compound & system & functional & remark & result \\
\hline
cleavage of the Si–O bond of Si(OH)F2-OH by HF in the presence of H3O⁺ in water & 1 M pre-complexed etchant, +3 explicit H2O, associative route & PBE0-D3(BJ)/SMD//B3LYP-D4 & this method missed its lab check; the change with temperature is unreliable & lg(k/s⁻¹) per bond from Eyring theory at 80 °C and c(preassociated etchant) = 1 mol/L 3.9 \\
the aqueous cleavage of the Si-Si bond of Si(BH3⁻)(SiH3)(OH)-SiH3 (a cluster model of silicon with boron) by water & 3 further explicit waters, in pure water, direct path with no adduct & PBE0-D3(BJ)/SMD//B3LYP-D4 & this method missed its lab check; the change with temperature is unreliable & log10 of the pseudo-first-order Eyring rate constant per bond in s⁻¹ at 80 °C in pure water -5.3; log10 of the pseudo-first-order Eyring rate constant per bond in s⁻¹ at 160 °C in pure water -3.5 \\
the aqueous cleavage of the Si-C bond of Si(OH)3-CH3 (a cluster model of a low-k organosilicate) by HF with H3O⁺ & 3 further explicit waters, etchant at 1 mol/L, its parts already together, associative path & PBE0-D3(BJ)/SMD//B3LYP-D4 & this method missed its lab check; the change with temperature is unreliable & lg(k/s⁻¹) per bond from Eyring theory at 80 °C and c(preassociated etchant) = 1 mol/L -11.7 \\
Si-O bond breaking by OH⁻(aq) in SiO2 modeled as a Si(OH)3-OSi(OH)3 cluster & 1 M etchant, 2 more waters treated explicitly, associative channel & LC-ωPBE-D3(BJ)/SMD//B3LYP-D4 & this method missed its lab check; the change with temperature is unreliable & per-bond log10 TST rate (rate in s⁻¹) for 1 M etchant at T = 80 °C 6.3 \\
Si–H bond cleavage in Si(OH)3-H by H2O in aqueous solution & associative pathway in pure water, 3 extra explicit H2O & r²SCAN-D4/SMD//B3LYP-D4 & this method missed its lab check; the change with temperature is unreliable & log10 of the pseudo-first-order Eyring rate constant per bond in s⁻¹ at 80 °C in pure water -0.5; log10 of the pseudo-first-order Eyring rate constant per bond in s⁻¹ at 160 °C in pure water 0.4 \\
Si-N bond-breaking reaction in wet etching of silicon nitride by aqueous F⁻ (cluster model Si(OH)3-NH2) & 1 M etchant, 2 more waters treated explicitly, associative channel & r²SCAN-D4/SMD//B3LYP-D4 & this method missed its lab check; the change with temperature is unreliable; ωB97M-V's Si-N barriers are far below those from measured etch rates & per-bond log10 TST rate (rate in s⁻¹) for 1 M etchant at T = 80 °C 6.9 \\
Si–H bond cleavage in Si(OH)F2-H by H2O in aqueous solution & associative pathway in pure water, 3 extra explicit H2O & DLPNO-CCSD(T)/CBS//B3LYP-D4 plus ωB97M-V/SMD solvation & this method missed its lab check; the change with temperature is unreliable & log10 of the pseudo-first-order Eyring rate constant per bond in s⁻¹ at 80 °C in pure water -1.2; log10 of the pseudo-first-order Eyring rate constant per bond in s⁻¹ at 160 °C in pure water 0.0 \\
Si–H bond scission by OH⁻(aq) in the Si(OSiH3)3–H cluster representing the native oxide of Si & 1 M etchant, 3 more waters treated explicitly, associative channel & DLPNO-CCSD(T)/CBS//B3LYP-D4 plus ωB97M-V/SMD solvation & this method missed its lab check; the change with temperature is unreliable & per-bond log10 TST rate (rate in s⁻¹) for 1 M etchant at T = 80 °C 2.6 \\
oxidation by aqueous H2O2 of the Si–Si bond in silicon modeled as a Si(OH)3–SiH3 cluster & 1 M etchant, +4 explicit H2O, multi-step oxidation & LC-ωPBE-D3(BJ)/SMD//B3LYP-D4 & this method missed its lab check; the change with temperature is unreliable & per-bond log10 TST rate (rate in s⁻¹) for 1 M etchant at T = 80 °C -5.7 \\
the aqueous cleavage of the Zr-O bond of ZrF3-OZr(OH)3 (a cluster model of ZrO2) by H3PO4 & 3 further explicit waters, etchant at 1 mol/L, a path on which the metal first binds the new group & PBE0-D3(BJ)/SMD//B3LYP-D4 & this method missed its lab check; the change with temperature is unreliable; the metal has fewer neighbors than in many solids, so may react far more easily than its film; the metal may hold too few waters; ωB97M-V's barriers on metals are below measured ones; forms with a further bridge, which can be much lower, were left out & per-bond log10 TST rate (rate in s⁻¹) for 1 M etchant at T = 80 °C 4.8; per-bond log10 TST rate (rate in s⁻¹) for 1 M etchant at T = 160 °C 6.4 \\
the aqueous cleavage of the Si-H bond of Si(SiH3)3-H (a cluster model of silicon) by HF2⁻ with NH4⁺ & 3 further explicit waters, etchant at 1 mol/L, its parts already together, associative path & ωB97M-V/C-PCM//B3LYP-D4 & this method missed its lab check; the change with temperature is unreliable & lg(k/s⁻¹) per bond from Eyring theory at 80 °C and c(preassociated etchant) = 1 mol/L -2.5 \\
the aqueous cleavage of the Ge-O bond of Ge(OH)3-OH by H2O2 (keeping its O-O bond) & 3 further explicit waters, etchant at 1 mol/L, associative path & LC-ωPBE-D3(BJ)/SMD//B3LYP-D4 & this method missed its lab check; the change with temperature is unreliable & per-bond log10 TST rate (rate in s⁻¹) for 1 M etchant at T = 80 °C 0.9 \\
rupture of the Si–O bond of Si(OH)3-OSi(OH)3 (a molecular model of SiO2) on water attack assisted by 1,2-diaminoethane in aqueous medium & 1 M etchant, 3 more waters treated explicitly, associative channel & LC-ωPBE-D3(BJ)/SMD//B3LYP-D4 & this method missed its lab check; the change with temperature is unreliable & per-bond log10 TST rate (rate in s⁻¹) for 1 M etchant at T = 80 °C 4.9 \\
aqueous cleavage of the Si-O bond of Si(OSi(OH)3)2F-OSi(OH)3 (a cluster model of SiO2) by HF with H3O⁺ & 1 M pre-complexed etchant, +3 explicit H2O, associative route & ωB97M-V/C-PCM//B3LYP-D4 & this method missed its lab check; the change with temperature is unreliable & lg(k/s⁻¹) per bond from Eyring theory at 80 °C and c(preassociated etchant) = 1 mol/L -0.4 \\
hydrolytic cleavage in water of the germanium–hydrogen bond of germanium modeled as a GeH(GeH3)2–H cluster & 1 further explicit water, in pure water, direct path with no adduct & ωB97M-V/C-PCM//B3LYP-D4 & this method missed its lab check; the change with temperature is unreliable; ωB97M-V's barriers for Ge and SiGe are far above those from measured etch rates & log10 of the pseudo-first-order Eyring rate constant per bond in s⁻¹ at 80 °C in pure water -20.0; log10 of the pseudo-first-order Eyring rate constant per bond in s⁻¹ at 160 °C in pure water -15.2 \\
aqueous-phase reaction of F⁻ with GeH(SiH3)(OH)-H (SiGe cluster model) that breaks the Ge-H bond & 1 M etchant, 3 more waters treated explicitly, associative channel & ωB97M-V/C-PCM//B3LYP-D4 & this method missed its lab check; the change with temperature is unreliable; rough, as its top isn't a saddle; ωB97M-V's barriers for Ge and SiGe are far above those from measured etch rates & per-bond log10 TST rate (rate in s⁻¹) for 1 M etchant at T = 80 °C -9.8 \\
the aqueous cleavage of the Si-O bond of SiF3-OSi(NH2)3 (a cluster model of silicon oxynitride) by water (helped by H3PO4) & 3 further explicit waters, etchant at 1 mol/L, associative path & PBE0-D3(BJ)/SMD//B3LYP-D4 & this method missed its lab check; the change with temperature is unreliable & per-bond log10 TST rate (rate in s⁻¹) for 1 M etchant at T = 80 °C 6.9; per-bond log10 TST rate (rate in s⁻¹) for 1 M etchant at T = 160 °C 7.8 \\
the aqueous cleavage of the Ta-O bond of TaO(OH)2-OTaO(OH)2 (a cluster model of Ta2O5) by water & 3 further explicit waters, in pure water, hydrolysis & PBE0-D3(BJ)/SMD//B3LYP-D4 & this method missed its lab check; the change with temperature is unreliable; the metal has fewer neighbors than in many solids, so may react far more easily than its film; the metal may hold too few waters; ωB97M-V's barriers on metals are below measured ones; forms with a further bridge, which can be much lower, were left out & log10 of the pseudo-first-order Eyring rate constant per bond in s⁻¹ at 80 °C in pure water 4.4; log10 of the pseudo-first-order Eyring rate constant per bond in s⁻¹ at 160 °C in pure water 6.0 \\
water attack on cluster-modeled TiO2 (TiF3-OTi(OH)3) with Ti-O bond rupture in aqueous solution & extra explicit H2O: 3, medium: pure water, reaction: hydrolysis & PBE0-D3(BJ)/SMD//B3LYP-D4 & this method missed its lab check; the change with temperature is unreliable; the metal has fewer neighbors than in many solids, so may react far more easily than its film; the metal may hold too few waters; ωB97M-V's barriers on metals are below measured ones; forms with a further bridge, which can be much lower, were left out & log10 of the pseudo-first-order Eyring rate constant per bond in s⁻¹ at 80 °C in pure water 4.9; log10 of the pseudo-first-order Eyring rate constant per bond in s⁻¹ at 160 °C in pure water 6.2 \\
water attack on cluster-modeled Ga2O3 (GaF2(H2O)-OGa(OH)2(H2O)) with Ga-O bond rupture in aqueous solution & extra explicit H2O: 3, medium: pure water, reaction: hydrolysis & ωB97M-V/C-PCM//B3LYP-D4 & this method missed its lab check; the change with temperature is unreliable; the metal has fewer neighbors than in many solids, so may react far more easily than its film; the metal may hold too few waters; ωB97M-V's barriers on metals are below measured ones; forms with a further bridge, which can be much lower, were left out & log10 of the pseudo-first-order Eyring rate constant per bond in s⁻¹ at 80 °C in pure water 6.7; log10 of the pseudo-first-order Eyring rate constant per bond in s⁻¹ at 160 °C in pure water 7.8 \\
H3PO4-induced splitting of the Si–N bond in a water-solvated silicon nitride cluster (Si(NH2)2F-NHSiH3) & 1 M etchant, 4 more waters treated explicitly, associative channel & PBE0-D3(BJ)/SMD//B3LYP-D4 & this method missed its lab check; the change with temperature is unreliable; probably overstates the barrier, as another protonated group would leave first; ωB97M-V's Si-N barriers are far below those from measured etch rates & per-bond log10 TST rate (rate in s⁻¹) for 1 M etchant at T = 80 °C 7.3; per-bond log10 TST rate (rate in s⁻¹) for 1 M etchant at T = 160 °C 8.5 \\
the aqueous cleavage of the Ga-O bond of Ga(OH)2(H2O)-OSn(OH)3 (a cluster model of an oxide of In, Ga, Zn or Sn, such as IGZO or ITO) by water & 3 further explicit waters, in pure water, hydrolysis & LC-ωPBE-D3(BJ)/SMD//B3LYP-D4 & this method missed its lab check; the change with temperature is unreliable; the metal has fewer neighbors than in many solids, so may react far more easily than its film; the metal may hold too few waters; ωB97M-V's barriers on metals are below measured ones; forms with a further bridge, which can be much lower, were left out & log10 of the pseudo-first-order Eyring rate constant per bond in s⁻¹ at 80 °C in pure water 8.7; log10 of the pseudo-first-order Eyring rate constant per bond in s⁻¹ at 160 °C in pure water 9.5 \\
H3PO4-induced splitting of the Si–N bond in a water-solvated silicon nitride cluster (Si(NH2)(OH)2-N(SiH3)2) & 1 M etchant, 3 more waters treated explicitly, associative channel & r²SCAN-D4/SMD//B3LYP-D4 & this method missed its lab check; the change with temperature is unreliable; probably overstates the barrier, as another protonated group would leave first; ωB97M-V's Si-N barriers are far below those from measured etch rates & per-bond log10 TST rate (rate in s⁻¹) for 1 M etchant at T = 80 °C 7.4; per-bond log10 TST rate (rate in s⁻¹) for 1 M etchant at T = 160 °C 7.9 \\
the aqueous oxidation of the Si-Ge bond of SiH(GeH3)2-GeH3 (a cluster model of SiGe) by H2O2 & 3 further explicit waters, etchant at 1 mol/L, one-step oxidation & ωB97M-V/C-PCM//B3LYP-D4 & this method missed its lab check; the change with temperature is unreliable; ωB97M-V's barriers for Ge and SiGe are far above those from measured etch rates & per-bond log10 TST rate (rate in s⁻¹) for 1 M etchant at T = 80 °C -11.5 \\